{"formula": "BeZnTeSe", "sg": "Cc", "xc": "LDA", "CBM effective mass [m_0]": 0.37}
{"formula": "Ga5AlNP5", "sg": "Cm", "xc": "r2SCAN", "theoretical density [g/cm3]": 4.033, "mean nearest-neighbour distance [Å]": 2.225, "unit cell dimension a [Å]": 19.45, "unit-cell edge length b [Å]": 3.758, "c-axis length [Å]": 6.505, "conventional unit cell angle β [°]": 109.5}
{"formula": "Fe2RuCd3", "sg": "P4/mmm", "xc": "r2SCAN", "lowest q = 0 optical phonon frequency ν_opt (minus sign if imaginary) [cm⁻¹]": 79.54}
{"formula": "YC2", "sg": "C2/m", "xc": "HSE12+SOC", "N(E) within ~0.2 eV of E_F [states/eV per atom]": 0.062}
{"formula": "MgAuSb", "sg": "F-43m", "xc": "PBEsol", "cell volume per atom [Å³ per atom]": 22.4}
{"formula": "MgSn2S3", "sg": "I4/mmm", "xc": "PET-OMAD-S (machine-learned potential)", "cell volume per atom [Å³ per atom]": 22.1}
{"formula": "ordered NbAs0.5P0.5", "sg": "Pmc21", "xc": "AM05", "formation energy per atom [eV/atom]": -0.78}
{"formula": "CrB-type TiB", "xc": "PBEsol", "incompressibility [GPa]": 218}
{"formula": "ordered ZnS0.2Te0.8", "sg": "R3m", "xc": "vdW-DF-cx", "calculated minimum direct band gap [eV]": 0.568}
{"formula": "Na2HgSe2", "sg": "I4/mmm", "case": "-0.8% biaxial strain in the (001) plane", "xc": "GW (G₀W₀@r2SCAN)", "calculated minimum direct band gap [eV]": 3.122}
{"formula": "Hf6Al3CN2", "sg": "C2/m", "xc": "HSE06", "formation energy per atom [eV/atom]": -0.98}
{"formula": "ZnAg3", "sg": "Pmmm", "xc": "PBEsol", "lowest q = 0 optical phonon frequency ν_opt (minus sign if imaginary) [cm⁻¹]": 65.52, "λ_e-ph": 0.253, "300 K electron mean free path [nm]": 23.23}
{"formula": "TiGaSi", "sg": "Cmcm", "case": "at 6 GPa", "xc": "PET-OMat-S (machine-learned potential)", "remark": "without LO-TO splitting", "highest optical phonon frequency at Γ [cm⁻¹]": 416}
{"formula": "TiRuIrGa", "sg": "F-43m", "xc": "HSE06", "remark": "doubtful: it includes the strain energy of another functional's geometry", "formation energy per atom [eV/atom]": -1.07}
{"formula": "kesterite-type Cu2ZnGeSe4", "xc": "r2SCAN", "lowest q = 0 optical phonon frequency ν_opt (minus sign if imaginary) [cm⁻¹]": 62.39, "mean phonon thermal conductivity κ_ph at a temperature of 300 K [W/mK]": 6.271, "lattice thermal conductivity κ_⊥ (normal to c) at room temperature [W/mK]": 6.150, "c-axis κ_lat at room temperature [W/mK]": 6.514, "directionally averaged lattice thermal conductivity at room temperature without isotope scattering [W/mK]": 6.340, "experiment": "Cu2ZnGeSe4 (phase not stated): thermal conductivity = 3.21 W/(m K) (300 K)"}
{"formula": "Ti2AgH2", "sg": "I4/mmm", "case": "on the lattice of Ti2FeH2", "xc": "HSE06", "calculated band gap [eV]": 0.00}
{"formula": "Ta4Au", "sg": "I4/m", "case": "-1% biaxial strain in the (110) plane", "xc": "PET-OMAD-S (machine-learned potential)", "cell volume per atom [Å³ per atom]": 17.3}
{"formula": "alpha-PbO2-type MgF2", "xc": "r2SCAN+D4", "remark": "doubtful: it includes the strain energy of another functional's geometry", "energy difference ΔE vs. the rutile-type polymorph [meV atom⁻¹]": 6.99}
{"formula": "TaRuGe", "sg": "P-6m2", "xc": "SG4", "formation energy per atom [eV/atom]": -0.43}
{"formula": "Ti4C2AsSe", "sg": "P-6m2", "xc": "r2SCAN", "formation energy per atom [eV/atom]": -1.15}
{"formula": "Y2Zn6Sn", "sg": "P-3m1", "xc": "r2SCAN", "N(E) within ~0.2 eV of E_F [states/eV per atom]": 0.581}
{"formula": "TiTaPtAl5", "sg": "P4/mmm", "xc": "SevenNet-l3i5 (machine-learned potential)", "formation energy per atom [eV/atom]": -0.39}
{"formula": "TiAs", "sg": "P-6m2", "xc": "LDA", "cell volume per atom [Å³ per atom]": 16.6}
{"formula": "MgCd", "sg": "P4/mmm", "xc": "HSE06", "remark": "doubtful: it relaxed to a cell whose proportions differ from the given one's by over 8%", "calculated band gap [eV]": 0.00}